Computed values

- a-In–Ga–Zn–O with cation ratio In:Ga:Zn = 2:1:1, Zn atom (bonded to 4 O; 2.60 Å from the defect) at an O vacancy holding one H (charge +1; as H on metal; the missing O was bonded to 3 In and 1 Zn; nearest metals In at 1.9 Å, In at 2.5 Å, Zn at 2.6 Å, In at 2.7 Å and In at 3.3 Å): DFT (r2SCAN) (remark: not checked against measurements; a learned potential made the glass; includes a lasting rearrangement of the glass; without the cell's charged background, about 0.2 eV higher per unit of positive charge; with the core hole its sign may differ) initial-state ΔBE(Zn 1s) vs. the Zn mean in the defect-free film 0.28 eV, initial-state contribution to the Zn 1s binding energy shift, referenced to the same atom with no defect present 0.48 eV
- low-density amorphous InGaZnO4 (5.24 g/cm³), Zn atom (bonded to 4 O; 3.45 Å from the defect) at interstitial H (charge -1; as H on metal; nearest metals In at 1.9 Å, In at 2.1 Å, Ga at 3.1 Å, Ga at 3.1 Å and Zn at 3.4 Å): DFT (r2SCAN) (remark: not checked against measurements; a learned potential made the glass; usually not the lowest form at this charge; without the cell's charged background, about 0.2 eV higher per unit of positive charge; with the core hole its sign may differ) initial-state ΔBE(Zn 1s) vs. the Zn mean in the defect-free film -0.17 eV, initial-state contribution to the Zn 1s binding energy shift, referenced to the same atom with no defect present -0.14 eV
- a-In–Ga–Zn–O with cation ratio In:Ga:Zn = 2:1:2, Zn atom (bonded to 5 O; 3.98 Å from the defect) at an O vacancy (charge 0; the missing O was bonded to 2 In, 1 Ga and 1 Zn; nearest metals Zn at 1.5 Å, In at 1.9 Å, Ga at 2.5 Å, In at 2.6 Å and Zn at 3.1 Å): DFT (r2SCAN) (remark: not checked against measurements; a learned potential made the glass; with the core hole its sign may differ) initial-state ΔBE(Zn 1s) vs. the Zn mean in the defect-free film -0.15 eV, initial-state contribution to the Zn 1s binding energy shift, referenced to the same atom with no defect present -0.04 eV
- amorphous In-Ga-Zn oxide (In:Ga:Zn = 3:2:1), Zn atom (bonded to 4 O; 3.92 Å from the defect) at an O vacancy (charge +2; the missing O was bonded to 4 In; nearest metals In at 2.4 Å, In at 2.6 Å, In at 2.6 Å, In at 2.7 Å and Ga at 3.8 Å): DFT (r2SCAN) (remark: not checked against measurements; a learned potential made the glass; without the cell's charged background, about 0.2 eV higher per unit of positive charge; with the core hole its sign may differ) initial-state ΔBE(Zn 1s) vs. the Zn mean in the defect-free film -0.57 eV, initial-state contribution to the Zn 1s binding energy shift, referenced to the same atom with no defect present 0.05 eV